zinc-blende SiC, B_C center, most stable configuration of each charge state by r²SCAN (remark: not checked against measurements) -> one third of the trace of the isotropic elastic dipole tensor, Tr(P)/3, in the -1 charge state with the Fermi energy at the valence-band edge (positive if the defect expands the lattice) 7.5 eV